trigonal Zn6Se5Te (space group P3m1) by Stillinger-Weber (force field) → elastic constant C44 24.34 GPa, Poisson's ratio (Hill average) 0.314, longitudinal speed of sound in a polycrystal 4.644 km/s, transverse speed of sound in a polycrystal 2.417 km/s, elastic Debye temperature 279.8 K
tetragonal YHfN2 (space group P4/mmm) by PET-OMat-S (machine-learned potential) → elastic constant C44 137.4 GPa, Poisson's ratio (Hill average) 0.214, longitudinal speed of sound in a polycrystal 6.459 km/s, transverse speed of sound in a polycrystal 3.896 km/s, elastic Debye temperature 545.7 K